DFT results

1. HfPt (space group Pnma): DFT (r2SCAN) resistivity times mean free path along worst axis 19.5 ×10⁻¹⁶ Ω m²
2. Sc$_5$HfRh$_4$ (space group P4/mmm): DFT (r2SCAN) resistivity times mean free path along worst axis 24.2 ×10⁻¹⁶ Ω m²
3. Y$_2$Ni$_2$Al (space group Immm): DFT (r2SCAN) resistivity times mean free path along worst axis 26.7 ×10⁻¹⁶ Ω m²
4. HfNbSi$_2$ (space group Pmc2$_1$): DFT (r2SCAN) resistivity times mean free path along worst axis 22.4 ×10⁻¹⁶ Ω m²
5. Tb$_2$Fe$_{12}$P$_7$ (space group Pm): DFT (r2SCAN) resistivity times mean free path along worst axis 61.0 ×10⁻¹⁶ Ω m², spin polarisation of current 10 %
6. Nb4Ge2C (space group Pbam): DFT (r2SCAN) resistivity times mean free path along worst axis 25.7 ×10⁻¹⁶ Ω m²
7. Ta$_6$NbRh (space group Amm2): DFT (r2SCAN) resistivity times mean free path along worst axis 8.22 ×10⁻¹⁶ Ω m²
8. Nb$_2$Ru$_3$In (space group P4/mmm): DFT (r2SCAN) resistivity times mean free path along worst axis 213 ×10⁻¹⁶ Ω m²
9. Cu$_2$GeSiAs$_4$ (space group I$\bar{4}$): DFT (r2SCAN) resistivity times mean free path along worst axis 18.7 ×10⁻¹⁶ Ω m²
10. CaBi$_2$Sb (space group P4/mmm): r²SCAN+rVV10 resistivity times mean free path along worst axis 12.5 ×10⁻¹⁶ Ω m²
11. Zr2ZnP (space group P21/m): DFT (r2SCAN) resistivity times mean free path along worst axis 43.2 ×10⁻¹⁶ Ω m²
12. CaLa$_2$Te$_3$ (space group P$\bar{3}$m1): r²SCAN+rVV10 resistivity times mean free path along worst axis 94.7 ×10⁻¹⁶ Ω m²
13. BaZn$_2$Al$_4$ (space group Cmmm): DFT (r2SCAN) resistivity times mean free path along worst axis 25.1 ×10⁻¹⁶ Ω m²
14. ZrCuAg (space group P$\bar{6}$m2): DFT (r2SCAN) resistivity times mean free path along worst axis 12.3 ×10⁻¹⁶ Ω m²
15. HfCrFe (space group Imma): DFT (r2SCAN) resistivity times mean free path along worst axis 15.0 ×10⁻¹⁶ Ω m², spin polarisation of current 26 %
16. Y$_3$IrC$_4$ (space group Immm): DFT (r2SCAN) resistivity times mean free path along worst axis 47.3 ×10⁻¹⁶ Ω m²
17. Ca4Pt3Bi8 (space group P-4m2): r²SCAN+rVV10 resistivity times mean free path along worst axis 79.2 ×10⁻¹⁶ Ω m²
18. Nb3Co5 (space group Cmmm): DFT (r2SCAN) resistivity times mean free path along worst axis 19.6 ×10⁻¹⁶ Ω m², spin polarisation of current 25 %
19. Hf$_7$N$_8$ (space group P$\bar{1}$): DFT (r2SCAN) resistivity times mean free path along worst axis 20.4 ×10⁻¹⁶ Ω m²
20. MgPdAu (space group P6$_3$/mmc): DFT (r2SCAN) resistivity times mean free path along worst axis 15.0 ×10⁻¹⁶ Ω m²
21. CaPd$_2$Pt (space group R$\bar{3}$m): DFT (r2SCAN) resistivity times mean free path along worst axis 22.2 ×10⁻¹⁶ Ω m²
22. LaMgAg$_2$Al$_2$ (space group P$\bar{3}$m1): DFT (r2SCAN) resistivity times mean free path along worst axis 19.2 ×10⁻¹⁶ Ω m²
23. V4GaC3 (space group P63/mmc): DFT (r2SCAN) resistivity times mean free path along worst axis 52.3 ×10⁻¹⁶ Ω m²
24. MgRuGa$_5$ (space group P4/mmm): DFT (r2SCAN) resistivity times mean free path along worst axis 16.9 ×10⁻¹⁶ Ω m²